Simulation summary

With DFT-r2SCAN, we obtain for Fe3As (space group Cmcm, #63) an atomic volume of 13.0 A^3/atom.
Calculations on Al3Rh4Mo23 (space group P4/mmm, #123) with DFT-r2SCAN yield a bulk elastic modulus of 257 GPa.
With DFT-r2SCAN, we obtain for Sr4Ti3Nb2O15 (space group R-3m) a net magnetic moment μ of 0.00 Bohr magnetons per atom.
With r2SCAN+rVV10, we obtain for AgSi2P3 (space group Cmc21, #36) a G of 47 GPa and an E of 121 GPa.